Simulation summary

Compound	Space group	System	Theory	Remark	Result
ordered Hf$_{0.5}$Zr$_{0.5}$S$_{2}$	C2/m, monoclinic	isolated sheet, 1 monolayer	rVV10	-	computed smallest direct gap 1.229 eV
MnRu5Ga4	P4/mmm	-	DFT (PBEsol)	-	elastic constant C13 179.2 GPa; elastic constant C33 341.0 GPa; elastic constant C44 134.8 GPa; largest spin moment on one atom 2.608 μB; Poisson's ratio (Hill average) 0.295; longitudinal speed of sound in a polycrystal 6.017 km/s
La$_{3}$Co$_{2}$Ge$_{4}$ (010)	C2/m, monoclinic	4.2-Å-thick slab	BEEF-vdW	-	work function 3.16 eV
Hf$_{3}$Sc$_{3}$Au$_{8}$	Amm2, orthorhombic	-	r2SCAN+SOC	doubtful: it includes the strain energy of another functional's geometry	formation energy -0.69 eV per atom
PbCdOCl$_{2}$	P2$_{1}$/c, monoclinic	-	HSEsol	-	computed band gap 4.35 eV
SrIrGaO$_{6}$ (11$\bar{2}$0)	P312, trigonal	10.3-Å-thick slab	DFT (PBEsol)	-	surface energy 0.75 J/m²
SrIr$_{4}$Zn$_{8}$	C2/m, monoclinic	neutral Ir vacancy defect, 26 atoms per supercell, pure elements as reference	r2SCAN+SOC	doubtful: it includes the strain energy of another functional's geometry	formation energy 1.51 eV
TiCrCl$_{6}$	-	isolated sheet	PBEsol+SOC	-	largest spin moment on one atom 2.992 μB; largest orbital moment on one atom, in size 0.021 μB
InGaO3	P61	-	TASK	-	onset of strong absorption (10 per μm) 4.796 eV; reflectance at 589 nm 6.303 %; refractive index at 589 nm 1.671; extinction coefficient at 589 nm 0.000; refractive index at 193 nm 1.772; extinction coefficient at 193 nm 0.422
TiNb$_{2}$Ru$_{3}$	P$\bar{3}$m1, trigonal	-	hybrid DFT (HSE06)	-	computed band gap 0.00 eV
HfSn$_{2}$S$_{2}$Se$_{4}$	-	isolated sheet	r2SCAN+rVV10	-	electron affinity 5.53 eV
Zr$_{4}$V$_{8}$W$_{4}$C$_{5}$N$_{3}$	Fmm2, orthorhombic	-	MACE-MPA-0 (machine-learned potential)	-	bulk modulus 205 GPa
Ag$_{5}$Te$_{2}$Se	C2/c, monoclinic	-	OFR2	-	computed band gap 0.00 eV
AgCuGa2Te2Se2	C2	-	MS-PBEl	-	formation energy -0.32 eV per atom
MnSe (11$\bar{2}$0)	P6$_{3}$/mmc, hexagonal	3.8-Å-thick slab	DFT (r2SCAN)	not the ground state	net magnetic moment 2.45 μB per atom
WIr2Co	Amm2	Cu substituting for Ir (site 3 of 3), 1 in 16	DFT (PBEsol)	-	density of states within about 0.4 eV of the Fermi level 0.708 states/eV per atom; spin polarisation near the Fermi level 0.52 %; largest spin moment on one atom 0.560 μB
Sc$_{2}$Fe$_{2}$CSn$_{2}$ (010)	C2/m, monoclinic	8.4-Å-thick slab	DFT (r2SCAN)	-	surface energy 1.50 J/m²
U$_{2}$CrN$_{3}$ (010)	Immm, orthorhombic	7.4-Å-thick slab	DFT (PBEsol)	doubtful	work function 2.79 eV
Rb$_{4}$IrO$_{4}$ (100)	I4/m, tetragonal	4.1-Å-thick slab	r2SCAN+D3(BJ)-ATM	not the ground state; doubtful: it includes the strain energy of another functional's geometry	surface energy 0.53 J/m²
CdHg$_{2}$Se$_{2}$Te (110)	Cmc2$_{1}$, orthorhombic	19.8-Å-thick slab	PBEsol+D3(BJ)	doubtful: it includes the strain energy of another functional's geometry	surface energy 0.41 J/m²
PuBr$_{3}$	Cmcm, orthorhombic	-	optPBE-vdW	-	largest spin moment on one atom 5.051 μB
Y$_{2}$NbIr$_{4}$Si$_{3}$	P$\bar{4}$m2, tetragonal	As substitutional on Si (5-fold site), 1/12 substitution	optB88-vdW	doubtful: it includes the strain energy of another functional's geometry	substitution energy 1.01 eV
NbS$_{2}$	R$\bar{3}$m, rhombohedral	-	DFT-LDA	-	density of states within about 0.2 eV of the Fermi level 0.628 states/eV per atom; mean Fermi velocity 4.246 10⁵ m/s
CoMnO$_{3}$	R$\bar{3}$, rhombohedral	vanadium substitutional on Mn, 1/8 substitution	r2SCANh	-	computed gap between filled and empty levels 1.552 eV; net spin moment of the cell 2 μB; largest spin moment on one atom 2.682 μB
Sc$_{8}$CS$_{4}$	R$\bar{3}$m, rhombohedral	neutral S vacancy defect (site 2 of 2), 26 atoms per supercell, pure elements as reference	BEEF-vdW	doubtful: it includes the strain energy of another functional's geometry	formation energy 4.45 eV
Cs3MnH5	I4/mcm	neutral Li_i, 36-atom cell, from the pure elements	hybrid DFT (HSE06)	doubtful: it includes the strain energy of another functional's geometry	formation energy 0.91 eV
Ca$_{2}$Pd$_{6}$Sb$_{3}$ (10$\bar{1}$0)	P$\bar{6}$2m, hexagonal	6.6-Å-thick slab	v2-sregTM	-	work function 3.90 eV
CuAgCdGeS$_{2}$Se$_{2}$	C2, monoclinic	-	DFT (r2SCAN)	-	energy of mixing from Cu2CdGeS2Se2 and Ag2CdGeS2Se2 in the Fmm2 structure 0.588 meV/atom
BeCdSi$_{2}$As$_{4}$	I$\bar{4}$, tetragonal	Al substitutional on Cd, 1/4 substitution	SCAN+rVV10	-	substitution energy 0.14 eV
WSTe	-	neutral W-on-Te antisite in a sheet, 48-atom cell	DFT (r2SCAN)	doubtful	computed widest gap near the Fermi level 0.679 eV
Sn$_{2}$Si$_{5}$C (010)	Cm, monoclinic	3.9-Å-thick slab	DFT-LDA	-	ionization potential 4.85 eV
MgPbSnS$_{3}$ (11$\bar{2}$0)	P3m1, trigonal	5.9-Å-thick slab	SCAN+rVV10	-	electron affinity 4.04 eV